Simulation summary

Formula; Symmetry; Method; Result
Sn2Au4Y3Si2; Immm; r2SCAN; mean imaginary dielectric constant ε₂ due to interband transitions at wavelengths of 800 to 2500 nm 30
CuAc2LaS5; Cmc2_1; r2SCAN; "absolute value of the nuclear quadrupole coupling constant of copper 17.5 MHz; frequency of the uppermost Cu NQR line 8.76 MHz"
Cu2RhHf3; Cmmm; r2SCAN; "lightness (L*) 78; CIELAB a* 1; CIELAB yellow-blue coordinate b* 16; C*ab 16"
Sn2UF8; C2/m; r2SCAN+rVV10; "principal component of the electric field gradient at the tin site -18.5 ×10²¹ V/m²; (Vxx − Vyy)/Vzz at the Sn site 0.34"
KGaTe3; P1; r2SCAN+SOC; "SOC-induced valence-band spin splitting 83 meV; conduction band spin-splitting energy 110 meV"
TcLiKBr6; P-31c; r2SCAN+rVV10; "mean Bader atomic volume of potassium 21.9 Å³; mean Bader atomic volume of lithium 3.8 Å³; mean Bader atomic volume of technetium 13.9 Å³; mean Bader atomic volume of bromine 38.6 Å³"
C16H28Cl2F6P2Pd; P-1; r2SCAN+rVV10; "number of 1s electrons per hydrogen atom in filled states 0.7; hydrogen 1s band centre (filled states only, valence band top at zero) -4.54 eV; number of 3p electrons per chlorine atom in filled states 5.5; chlorine 3p band centre (filled states only, valence band top at zero) -1.67 eV; number of 2p electrons per fluorine atom in filled states 5.1; fluorine 2p band centre (filled states only, valence band top at zero) -6.85 eV"
AgTeO3; P2_1/m; r2SCAN; "elastic stiffness C11 109 GPa; elastic stiffness C12 56.1 GPa; elastic stiffness C13 47.6 GPa; elastic stiffness C22 210 GPa; elastic stiffness C23 49.9 GPa; elastic stiffness C33 140 GPa"
AlPt2Si; P2_1/m; r2SCAN; DOS(EF) 0.30 per eV per atom
V2Cr3TlS8; Cm; r2SCAN; "electron effective mass in a direction tilted 5 degrees from the a axis 13 mₑ; electron effective mass me* along the b direction 13 mₑ"
TlAt5; Cm; r2SCAN+rVV10; "mean Bader atomic volume of thallium 31.5 Å³; mean Bader atomic volume of astatine 50.5 Å³"
Sr3BaF8; Pm-3m; r2SCAN; mean atomic volume 17.1 Å³/atom